DFT results

1. O vacancy near the interface of nitrided SiO2 on 4H-SiC(11-20), z = 5.3 Å into a-SiO<sub>2</sub> (z = 0 at interface 1), bonding neighbors: 2 Si: TASK (remark: one site in one model; one charge is only metastable; the same calculation in HSE06 missed its lab check) thermodynamic transition level ε(+2/+1) relative to the 4H-SiC valence band maximum -0.53 eV, thermodynamic transition level ε(+2/0) relative to the 4H-SiC valence band maximum -0.86 eV, thermodynamic transition level ε(+1/0) relative to the 4H-SiC valence band maximum -1.19 eV